* bare rutile TiO2(110), N atom (in C6H18HfN3; bonded to 2 C and Hf; N-C 1.45 Å, N-Hf 2.04 Å) of the adsorbed product of the step Hf(NMe2)4 → Hf(NMe2)3* + NMe2*, coverage 0.87 per nm²: HSE06 ΔSCF on r2SCAN+rVV10 geometries (remark: its lab check passed, but had no case like this; the product may have lower forms) core-level N 1s binding energy (from the vacuum level of the adsorbate-free surface, calibrated to one measured line) 403.42 eV
* clean Si(100)-p(2×2) with buckled dimers, O atom (bonded to C, and to Si of the surface; O-C 1.20 Å, O-surface Si 1.95 Å) of intact adsorbed Mo(CO)6, adsorption density 0.85 nm⁻²: r2SCAN on r2SCAN+rVV10 geometries (remark: at best metastable, as a reacted form is lower; less sure, as electrons probably drifted into a level that the hole pulls down) Bader charge of O (with the core hole, counting its charge) -0.84 e, adsorbate's gain of Bader electrons with the core hole (which overstates the charge transfer) 0.22
* alpha-aluminum oxide, vacancy on the O sublattice, defect charge +2, conc. 1E20 cm-3, temp. 300 K, relaxation-time approx., w/o free-carrier scattering: HSE06 (partly with r2SCAN force constants) + T-matrix and Boltzmann transport (remark: the same calculation in r2SCAN missed its lab check on dopants that give free carriers; the defect's scattering is probably a little low; a lower structure may have been missed; this charge state may not be the stable one) phonon frequency (below which 50% of the heat is carried) 4.4 THz, phonon mean free path (below which 50% of the heat is carried) 57 nm
* ionization equilibrium [MoO2(C3H2O4)(OH)(H2O)]⁻ ⇌ H⁺ + [MoO3(C3H2O4)(H2O)]²⁻ in water, ligand, in any protonation state: malonate: r2SCAN-D4/SMD//B3LYP-D4 with no outer waters and a literature proton hydration energy (remark: the same calculation in ωB97M-V/SMD missed its lab check; the method's mean absolute error on like measurements is 4.0 log units) pKa at 25 °C 6.2